Computed values

Q: What does r²SCAN give for Nb$_2$Mn$_3$Ru in P6$_3$/mmc (remark: metallic, and in good metals electrons carry most of the heat)?
A: The bulk modulus divided by modulus of rigidity is 1.77, the longitudinal wave speed c$_L$ is 5.73 km s⁻¹, the shear-wave speed c$_s$ is 3.25 km s⁻¹, the Debye velocity is 3.61 km s⁻¹, the Debye temp. is 438 K and the minimum phonon thermal conductivity is 1.1 W/(m·K).

Q: What does r²SCAN give for Ag$_3$PtF$_8$ in C222?
A: The K is 19.5 GPa.

Task: estimate the r²SCAN result for Sc$_2$Pd$_3$Si in P6$_3$/mmc.
Answer: calculated electronic band gap 0.0 eV

Task: estimate the r²SCAN result for SrCaLaBiO$_6$ in Pc.
Answer: m$_e$* along b 0.83 m₀, effective mass of electrons at an angle of 6° to the crystallographic a axis 1.1 m₀ and electron effective mass along a direction 6° from the reciprocal axis c* 1.1 m₀